{"compound": "slab model of the monoclinic ZrO2 (110) surface (P21/c, free-standing, 8 cation layers)", "system": "in-plane lattice: relaxed, reference area: as cut, surfaces: bare", "method": "HSE06 on r2SCAN+rVV10 geometries", "remark": "not checked against measurements; the k-mesh can miss a band edge", "mean ionization potential (IP) of the top and bottom surfaces [eV]": 6.87, "electron affinity averaged over both surfaces [eV]": 1.57, "computed bandgap (counting any surface states) [eV]": 5.30}
{"compound": "unsupported (110) nanosheet comprising 8 cationic layers of orthorhombic Pca21-HfO2", "system": "2 × 1 surface unit cell, both faces bare, polar direction [001]", "method": "r2SCAN+rVV10", "remark": "not checked against measurements; the k-mesh can miss a band edge", "mean ionization potential (IP) of the top and bottom surfaces [eV]": 5.85, "electron affinity averaged over both surfaces [eV]": 1.61, "computed bandgap (counting any surface states) [eV]": 4.24}
{"compound": "a free-standing (110) film of 6 cation layers cut from tetragonal (P42/nmc) Hf0.5Zr0.5O2", "system": "indexed on a 3.6 × 3.6 × 5.2 Å cell, Hf and Zr in alternate planes, with 2 HCl taken up on each face per 26 Å² cell", "method": "r2SCAN+rVV10", "remark": "the same calculation in HSE06 missed its lab check; it may have no barrier to the lower form; sensitive to the arrangement of H; only metastable; the k-mesh can miss a band edge", "ionisation potential from the bulk valence band maximum averaged over the two faces [eV]": 8.89}